Simulation summary

crystal, space group, functional, remark, "E_mix (ref. CsHO and KHO, both Cmc21) [meV/atom]"
triclinic KCs3H4O4, P1, HSE06, doubtful: it includes the strain energy of another functional's geometry, 13.44